Calculated properties

Calculations on a neutral vacancy on the Si sublattice in Hf<sub>4</sub>NiSi (space group I422) (24-atom cell, from the pure elements) with PBEsol yield a defect formation enthalpy ΔH<sub>f</sub> of 3.59 eV.
With HSE06, we obtain for KClF<sub>2</sub>(11-20) surface (space group R-3m) (13.0 Å film) an average nearest-neighbor distance of 2.047 angstrom, a film thickness (nucleus to nucleus) of 10.78 angstrom and a shortest interatomic contact of 1.846 angstrom.
Calculations on a film, in (100) orientation, of SrPd<sub>2</sub>InSn (about 9 Å thick (on the ordered crystal's own axes), with Pb for the outermost Sn) with PBEsol yield a calculated E<sub>gap</sub> of 0.00 eV.
Calculations on Pb substituting for Ga in Sc4Co3Ga (space group P4/mmm) (1 in 4) with r2SCAN yield a DOS near E<sub>F</sub> (about ±0.4 eV) of 0.395 states/eV per atom, a spin polarization near the Fermi level of 11.87 %, a total spin moment m<sub>s</sub> of the cell of 5.52 Bohr magnetons and a maximum site-projected spin moment of 1.355 Bohr magnetons.
Calculations on W<sub>6</sub>P<sub>5</sub>N (space group P-62m) with r2SCAN yield a formation energy from the elements of -0.26 eV/atom.
Calculations on Hf<sub>4</sub>TiC<sub>2</sub>N<sub>3</sub>(0 0 1) surface (space group Immm) (7.9 Å film) with r2SCAN+SOC yield a DOS near E<sub>F</sub> (about ±0.2 eV) of 0.363 states/eV per atom.
With mBEEF, we obtain for Pb substituting for Sn (11-fold site) in SrSn4 (space group C2/c) (1 in 24) (remark: doubtful: it includes the strain energy of another functional's geometry) a substitution energy of -0.04 eV.
With LDA, we obtain for Ti<sub>35</sub>Sn (space group P6/mmm) a DOS near E<sub>F</sub> (about ±0.4 eV) of 1.198 states/eV per atom.
Calculations on RbKMg2BiSb (space group Imm2) with mBEEF yield an energy relative to the composition-weighted average of RbKMg<sub>2</sub>Bi<sub>2</sub> and RbKMg<sub>2</sub>Sb<sub>2</sub> in their P4mm forms of 2.564 meV per atom.
With HSE06, we obtain for a neutral vacancy on the Hf sublattice (next to 6 C) in Hf<sub>3</sub>AlCN (space group P-3m1) (48-atom cell) a DOS near E<sub>F</sub> (about ±0.4 eV) of 0.285 states/eV per atom.
Calculations on a neutral vacancy on the Ti sublattice in Ti<sub>2</sub>Ir<sub>3</sub>Pt<sub>3</sub> (space group Pmmm) (32-atom cell) with HSE06 yield a DOS near E<sub>F</sub> (about ±0.4 eV) of 0.366 states/eV per atom.
With WC, we obtain for Ni2Cu (space group C2/c) a DOS near E<sub>F</sub> (about ±0.2 eV) of 1.571 states/eV per atom, a spin polarization near the Fermi level of -75.04 % and a maximum site-projected spin moment of 0.469 Bohr magnetons.
With HSE06, we obtain for the (10-10) surface of Sc8Te (space group P-62m) (14.5 Å film) (remark: doubtful: it includes the strain energy of another functional's geometry) a surface energy γ of 1.41 J/m2.
Calculations on a neutral W-on-Se antisite (site 3 of 3) in W<sub>3</sub>VS<sub>5</sub>Se<sub>3</sub> (space group Pm) (24-atom cell, from the pure elements) with rev-vdW-DF2 (remark: doubtful: it includes the strain energy of another functional's geometry) yield a defect formation enthalpy ΔH<sub>f</sub> of 4.13 eV.
With HSE06, we obtain for a neutral vacancy on the Pb sublattice (site 3 of 4) in Pb<sub>7</sub>SSe<sub>4</sub>Te<sub>2</sub> (space group C2/m) (42-atom cell) a calculated largest spacing between adjacent energy levels near the Fermi level of 0.915 eV and a calculated E<sub>gap</sub> (HOMO-LUMO) of 0.000 eV.
With GW (G₀W₀@r2SCAN), we obtain for Se substituting for Te (site 2 of 2) in Mg<sub>2</sub>Cd<sub>2</sub>STe<sub>3</sub> (space group C2) (1 in 12) a calculated largest spacing between adjacent energy levels near the Fermi level of 2.410 eV and a calculated E<sub>gap</sub> (HOMO-LUMO) of 2.410 eV.